Compound & Theory & Remark & Terrace hopping rate per path at 250 °C [s⁻¹] & Terrace hopping rate per path at 400 °C [s⁻¹] \\
\hline
single Cr adatom at an A step (with a square microfacet) of Rh(111) & transition-state theory on RPBE with PBEsol's prefactor & the same calculation in r2SCAN+rVV10 missed its lab check on barriers; only a scale, as the barrier is under 3 kT & 2.3e+11 & 4.1e+11 \\